Computed values

[r²SCAN] Rh4Sn2Sr (space group #136): DOS at E_F with SOC = 0.46 per eV per atom
[r²SCAN] Au4Ga4La3 (space group #71): DOS at E_F with SOC = 0.62 per eV per atom
[r²SCAN] Ag2BiPd2 (space group #12): DOS at E_F with SOC = 0.37 per eV per atom
[r²SCAN] Co3Ir (space group #59): DOS at E_F with SOC = 0.80 per eV per atom, SOC-corrected cohesive energy = 5.05 eV atom⁻¹
[r²SCAN] HgPd (space group #198): DOS at E_F with SOC = 0.40 per eV per atom
[r²SCAN] Ge6HfV6 (space group #191): DOS at E_F with SOC = 0.41 per eV per atom
[r²SCAN] cubic Laves phase Ir2Pu: DOS at E_F with SOC = 1.29 per eV per atom
[r²SCAN] CaO6PaSr2 (space group #14): DOS at E_F with SOC = 0.47 per eV per atom
[r²SCAN] MoTa3V8 (space group #156): DOS at E_F with SOC = 0.57 per eV per atom
[r²SCAN] Sc3SeTe (space group #11): DOS at E_F with SOC = 0.60 per eV per atom
[r²SCAN] Rh2ScTa (space group #123): DOS at E_F with SOC = 0.84 per eV per atom, SOC-corrected cohesive energy = 6.22 eV atom⁻¹
[r²SCAN+rVV10] In2SbSnTe4 (space group #10): DOS at E_F with SOC = 0.37 per eV per atom
[r²SCAN] C2La5Sn2 (space group #55): DOS at E_F with SOC = 0.29 per eV per atom
[r²SCAN] TbIr2Ge2 (space group P4/nmm): DOS at E_F with SOC = 0.46 per eV per atom
[r²SCAN] PbAm2O2 (space group I4/mmm): DOS at E_F with SOC = 1.27 per eV per atom
[r²SCAN] Ag2Au7In2 (space group #71): DOS at E_F with SOC = 0.30 per eV per atom
[r²SCAN] Sr3Pt8Bi (space group R3m): DOS at E_F with SOC = 0.51 per eV per atom
[r²SCAN] NiPtSi4Y2 (space group #38): DOS at E_F with SOC = 0.34 per eV per atom, SOC-corrected cohesive energy = 5.51 eV atom⁻¹
[r²SCAN] SrRh6GeSb3 (space group P-6m2): DOS at E_F with SOC = 0.44 per eV per atom
[r²SCAN] Hf6As2S (space group C2/m): DOS at E_F with SOC = 0.63 per eV per atom
[r²SCAN] GdPPt (space group #187): DOS at E_F with SOC = 0.29 per eV per atom
[r²SCAN] TaNb4Mo3 (space group P4/mmm): DOS at E_F with SOC = 0.78 per eV per atom
[r²SCAN] SiTa2 (space group #62): DOS at E_F with SOC = 0.28 per eV per atom, SOC-corrected cohesive energy = 7.15 eV atom⁻¹
[r²SCAN] Au4CuZn3 (space group #139): DOS at E_F with SOC = 0.27 per eV per atom